Simulation summary

Tl2TeS4 (C2/m, #12)
functional: HSE06+D3
calculated energy gap: 1.34 eV

C7H7NO3S (P-1, #2), under 2 GPa pressure
functional: GW (G0W0 from r2SCAN)
calculated energy gap: 4.03 eV

ordered In0.6Sc0.4N (C2/m, #12)
functional: hybrid DFT (HSE06)
calculated energy gap: 2.40 eV

strontium titanium hafnium oxide (SrTi2HfO6) (P4/mmm, #123), under 2 GPa pressure
functional: DFT (LDA)
calculated energy gap: 0.00 eV

Sc2AsSbO8 (Cmmm)
functional: mTASK
calculated energy gap: 2.79 eV

Pd-Ag-Au-Sn compound Pd4AgAuSn2 (P4/nmm, #129)
functional: TPSS
calculated energy gap: 0.00 eV

Sc-Rh-Co-Hg compound Sc4RhCo2Hg (R-3m, #166)
functional: hybrid DFT (HSE06)
calculated energy gap: 0.00 eV

Mn-Ni-Zn compound MnNi6Zn (P4/mmm, #123)
functional: DFT (r2SCAN)
calculated energy gap: 0.00 eV

palmierite-type Ba3Nb2O8, +1% biaxial strain parallel to (0001)
functional: hybrid DFT (HSE06)
calculated energy gap: 6.13 eV

ordered ZrS1.25Se0.5Te0.25 (P3m1, #156), under 2 GPa pressure
functional: HSE06+D3(BJ)
calculated energy gap: 0.00 eV

Sr2BiSbO2S3 (P-1, #2), P-1 ordered phase, 80% dissimilar pairs
functional: hybrid DFT (HSE06)
calculated energy gap: 1.78 eV

MgIn2SiN4 (I-42m, #121)
functional: hybrid DFT (HSE06)
calculated energy gap: 2.47 eV

HfSe2 (hafnium diselenide) (Pnma, #62)
functional: B3LYP
calculated energy gap: 1.33 eV
expt.: HfSe2 (phase not stated): band gap 1.13 eV (indirect, bulk)

BiTiO3 (R-3c)
functional: LAK
calculated energy gap: 0.00 eV

magnesium gallium telluride (MgGa2Te4) (P-42m, #111)
functional: HSEsol
calculated energy gap: 1.34 eV

barium aluminum hafnium oxide (BaAl2Hf2O8) (P-3, #147)
functional: HSEsol
calculated energy gap: 5.65 eV